Computed values

Task: estimate the r²SCAN+D3(BJ) result for H2InBr5 [P1].
Answer: E_f -0.76 eV atom⁻¹

Task: estimate the SevenNet-l3i5 (machine-learned potential) result for Zr2W [C2/m] (at the lattice parameters of Ti2W) (remark: without LO-TO splitting).
Answer: highest phonon wavenumber at q = 0 (without LO–TO splitting) 277 cm⁻¹